First-principles data

With r²SCAN, we obtain for Os solute in tungsten carbide (WC) in P-6m2 (chemical potentials bounded by the elemental phases or spontaneous vacancy formation, competing compounds not considered) (remark: this method missed its lab check; this route is in doubt) an equilibrium E<sub>a</sub> for C-vacancy-assisted diffusion from the ground-state site, W-rich of 11.92 eV and an activation energy for C-vacancy-mediated diffusion at equilibrium under C-rich conditions, referenced to the most stable site of 13.30 eV.